Computed values

CaNiPt₃O₈ (calcium nickel platinum oxide) (R-3m), neutral oxygen vacancy (next to 1 Ni and 2 Pt), 26-atom cell by r²SCANh → theoretical largest eigenvalue gap in the neighborhood of the Fermi level 1.957 eV, theoretical HOMO-LUMO gap 1.957 eV, net magnetic moment of the simulation cell (spin only) 4 Bohr magnetons, maximum spin magnetic moment on a single atom 1.747 Bohr magnetons
ordered Sn₀.₃Ge₀.₃Si₀.₄ (Cm) by B3PW91 → theoretical largest eigenvalue gap in the neighborhood of the Fermi level 0.970 eV, theoretical HOMO-LUMO gap 0.970 eV